When Sc$_2$ZnVO$_6$ in P1, triclinic is calculated with HISS (remark: doubtful), the calculated largest energy gap near the Fermi level is 4.091 eV.
When In5Al2Sb7 in Imm2 is calculated with HSE06, the calculated largest energy gap near the Fermi level is 0.721 eV and the calculated HOMO-LUMO energy gap ΔE$_{HL}$ is 0.721 eV.
We ran DD-r2SCANH on a substitutional silicon impurity at the selenium site in rock salt magnesium selenide in Fm-3m, cubic (1 in every 27 substituted) (remark: doubtful) and found that its calculated largest energy gap near the Fermi level is 1.022 eV and its calculated HOMO-LUMO energy gap ΔE$_{HL}$ is 1.022 eV. In the lab, undoped MgSe (zinc blende, F-43m) shows a band gap of 4.05 eV (300 K).
When SnGe$_2$Si$_3$N$_8$ in Imm2, orthorhombic is calculated with RS-DDH, the calculated largest energy gap near the Fermi level is 3.683 eV and the calculated HOMO-LUMO energy gap ΔE$_{HL}$ is 3.683 eV.
We ran PBE0 on BaCaSbBr in R-3m, rhombohedral and found that its calculated largest energy gap near the Fermi level is 3.343 eV and its calculated HOMO-LUMO energy gap ΔE$_{HL}$ is 3.343 eV.
We ran r2SCAN on Sc4HfTiO10 in Cm and found that its calculated largest energy gap near the Fermi level is 3.708 eV and its calculated HOMO-LUMO energy gap ΔE$_{HL}$ is 3.708 eV.
When Rh substituting for Co in a sheet of AuCoF6 (1 in 4) is calculated with HSE06, the calculated largest energy gap near the Fermi level is 1.704 eV, the calculated HOMO-LUMO energy gap ΔE$_{HL}$ is 1.704 eV, the net spin magnetic moment per cell is 12 μB and the largest local magnetic moment (spin contribution) is 3.137 μB.
When a substitutional yttrium impurity at the barium site (10-fold site) in tribarium silicate in I4/mcm, tetragonal (1 in every 12 substituted) is calculated with HSE06, the calculated largest energy gap near the Fermi level is 4.891 eV and the calculated HOMO-LUMO energy gap ΔE$_{HL}$ is 0.000 eV.